{"compound": "PbB2O3F2", "space_group": "Iba2", "method": "r2SCAN+rVV10", "ν of the most intense IR absorption [cm-1]": 937, "IR intensity of the strongest mode [km/mol per formula unit]": 1582, "ΣI_IR/V (all modes) [km/mol per Å³]": 80.23, "strongest IR peak intensity normalized to the sum of all IR intensities [%]": 23, "highest Γ-point phonon frequency without LO–TO splitting [cm-1]": 1142}
{"compound": "PoSe2", "space_group": "P-3m1", "method": "vdW-DF-cx", "calculated density [g/cm^3]": 7.22, "energy above the convex hull of competing phases [meV atom⁻¹]": -67}
{"compound": "LaY2GaO6", "space_group": "Cmc21", "method": "HSE06", "calculated band gap [eV]": 5.45}
{"compound": "tetragonal YbNi4P2", "space_group": "P42/mnm", "method": "r2SCAN", "magnetic moment per atom [μB per atom]": 0.00}
{"compound": "V2FeC2", "space_group": "Cmcm", "method": "r2SCAN", "calculated band gap [eV]": 0.00}
{"compound": "cubic Hg3S2F2", "space_group": "I213", "system": "gap: HSE06", "method": "the Bethe-Salpeter equation (on r2SCAN's bands)", "E_b^BSE (lowest singlet exciton) [eV]": 0.186, "energy offset ΔE of the lowest optically bright exciton from the lowest singlet state [meV]": 0.000, "singlet–triplet energy gap ΔE_ST [meV]": 27.0}
{"compound": "orthorhombic Ca3Zn5Ge", "space_group": "Imm2", "method": "PBEsol, quasi-harmonic to first order", "average linear thermal expansion coefficient at 300 K (PBEsol) [ppm/K]": 20.7, "Grüneisen γ (PBEsol, 300 K)": 1.62}
{"compound": "cubic TlZnF3", "space_group": "Pm-3m", "method": "PBEsol", "calculated density [g/cm^3]": 7.79}